First-principles data

trigonal BaMg2Sb2(0001) on an orthorhombic OsAs2(010) substrate
functional: r2SCAN+rVV10
work of separation W_sep: 0.78 J m-2
minimum distance across the interface d_min: 2.53 Å
interface dipole: -1.13 eV

Ir(111) on BN(0001) (layered boron nitride structure)
functional: r2SCAN+rVV10
remark: this method failed its lab check
work of separation W_sep: 0.53 J m-2
W_ad (capped at 2γ_metal): 0.53 J m-2
contact angle: 145 degrees

L12-ordered CuAu3(100) on a tetragonal SrWO4(001) substrate
functional: r2SCAN+rVV10
remark: this method failed a lab check: work of separation
work of separation W_sep: 0.94 J m-2

tetragonal ZrSiS(001) on a tetragonal Ba2SnO4(001) substrate
functional: r2SCAN+rVV10
remark: this method failed a lab check: work of separation
work of separation W_sep: 0.38 J m-2

orthorhombic NiSi(001) on a t-ZrO2(001) substrate
functional: r2SCAN+rVV10
remark: this method failed a lab check: work of separation
work of separation W_sep: 1.60 J m-2

tetragonal Ti4O5(001) on a tetragonal InGaSb2(100) [zincblende (110)] substrate
functional: r2SCAN+rVV10
remark: this method failed a lab check: work of separation
work of separation W_sep: 0.95 J m-2

Fd-3m LaMg2(110) on I-42d AgInS2(101)
functional: r2SCAN+rVV10
remark: this method failed a lab check: work of separation
work of separation W_sep: 2.29 J m-2

F-43m AgI(110) on Fm-3m CaF2(110)
functional: r2SCAN+rVV10
work of separation W_sep: 0.22 J m-2
minimum distance across the interface d_min: 2.40 Å
interface dipole: 1.56 eV

Fm-3m PbS(100) on P63/mmc MoSe2(0001)
functional: r2SCAN+rVV10
work of separation W_sep: 0.42 J m-2
minimum distance across the interface d_min: 3.56 Å
interface dipole: -0.18 eV

C2/m Sr2Ru3O10(110) on Cmcm Pd3S(110)
functional: r2SCAN+rVV10
work of separation W_sep: 1.63 J m-2
minimum distance across the interface d_min: 2.00 Å
work function difference (Sr2Ru3O10 minus Pd3S): 0.26 eV

rutile-type RuO2(110) on a tetragonal Sr3Ti2O7(001) substrate
functional: r2SCAN+rVV10
remark: this method failed a lab check: work of separation
work of separation W_sep: 1.06 J m-2

monoclinic Ir4Si5(001) on a cubic Fe4N(100) substrate
functional: r2SCAN+rVV10
work of separation W_sep: 4.33 J m-2
minimum distance across the interface d_min: 2.26 Å
work function difference (Ir4Si5 minus Fe4N): 0.27 eV

rhombohedral FeBO3(10-14) on a NaCl-type KI(100) substrate
functional: r2SCAN+rVV10
work of separation W_sep: 0.29 J m-2
minimum distance across the interface d_min: 2.94 Å
interface dipole: 0.45 eV

cubic LuMg(111) on a monoclinic ZnV2O6(10-1) substrate
functional: r2SCAN+rVV10
remark: this method failed a lab check: work of separation
work of separation W_sep: 5.79 J m-2

I4/mmm Sr2TiO4(001) on P21/c Bi2O3(10-1)
functional: r2SCAN+rVV10
work of separation W_sep: 0.68 J m-2
minimum distance across the interface d_min: 2.24 Å
interface dipole: -1.44 eV

orthorhombic Hf3AlN(001) on a matlockite-type NdOCl(001) substrate
functional: r2SCAN+rVV10
remark: this method failed a lab check: work of separation
work of separation W_sep: 0.63 J m-2

Sb(0001) on ZrC(001) (rock salt structure)
functional: r2SCAN+rVV10
work of separation W_sep: 0.71 J m-2
W_ad (capped at 2γ_metal): 0.60 J m-2
contact angle: 0 degrees
interface spacing: 2.71 Å

tetragonal YPO4(110) on a rhombohedral CaPdF6(01-12) substrate
functional: r2SCAN+rVV10
work of separation W_sep: 0.59 J m-2
minimum distance across the interface d_min: 2.42 Å
interface dipole: 0.32 eV

high-temperature BaSiO3(001) on a cubic CsPbCl3(100) substrate
functional: r2SCAN+rVV10
work of separation W_sep: 0.60 J m-2
minimum distance across the interface d_min: 2.36 Å
interface dipole: -0.85 eV

Pd(111) coating on PbO(001) (litharge type)
functional: r2SCAN+rVV10
remark: this method failed a lab check: a work of adhesion's change between two substrates
work of separation W_sep: 1.32 J m-2
W_ad (capped at 2γ_metal): 1.32 J m-2
contact angle: 107 degrees

P-3m1 PtSe2(0001) on Pnma TiSi(001)
functional: r2SCAN+rVV10
work of separation W_sep: 1.02 J m-2
minimum distance across the interface d_min: 2.63 Å
work function difference (PtSe2 minus TiSi): 0.96 eV

rhombohedral KLaO2(0001) on a monoclinic La2SiO5(10-1) substrate
functional: r2SCAN+rVV10
work of separation W_sep: 0.21 J m-2
minimum distance across the interface d_min: 2.67 Å
interface dipole: -0.46 eV

hexagonal MoSe2(0001) on a tetragonal Na2HgO2(001) substrate
functional: r2SCAN+rVV10
work of separation W_sep: 0.32 J m-2
minimum distance across the interface d_min: 2.99 Å
interface dipole: 0.58 eV

orthorhombic ScGe2(010) on a tetragonal Ca4Sb2O(001) substrate
functional: r2SCAN+rVV10
remark: this method failed a lab check: work of separation
work of separation W_sep: 1.06 J m-2

hexagonal CaIn2P2(0001) on a cubic BAs(111)B substrate
functional: r2SCAN+rVV10
work of separation W_sep: 1.99 J m-2
minimum distance across the interface d_min: 1.93 Å
interface dipole: -0.50 eV

cubic Yb(100) on a monoclinic HfS3(001) substrate
functional: r2SCAN+rVV10
remark: this method failed a lab check: work of separation
work of separation W_sep: 2.22 J m-2

tetragonal Hf3Te2(001) on a hexagonal SrCuAs(10-10) substrate
functional: r2SCAN+rVV10
remark: this method failed a lab check: work of separation
work of separation W_sep: 0.50 J m-2

tetragonal InGaP2(100) [zincblende (110)] on a cubic RuSi(110) substrate
functional: r2SCAN+rVV10
work of separation W_sep: 2.05 J m-2
minimum distance across the interface d_min: 2.30 Å
interface dipole: -0.97 eV

CsCl-type TiTc(100) on a cubic VN(100) substrate
functional: r2SCAN+rVV10
work of separation W_sep: 3.09 J m-2
minimum distance across the interface d_min: 2.11 Å
work function difference (TiTc minus VN): 0.45 eV

Ag(111) on TiC(001) (rock salt structure)
functional: r2SCAN+rVV10
work of separation W_sep: 1.66 J m-2
W_ad (capped at 2γ_metal): 1.66 J m-2
contact angle: 70 degrees
interface spacing: 2.33 Å

body-centered cubic Nb(110) on a hexagonal CdSe(10-10) substrate
functional: r2SCAN+rVV10
remark: this method failed a lab check: work of separation
work of separation W_sep: 1.93 J m-2

face-centered cubic Th(100) on a cubic ScN(100) substrate
functional: r2SCAN+rVV10
remark: this method failed a lab check: work of separation
work of separation W_sep: 1.64 J m-2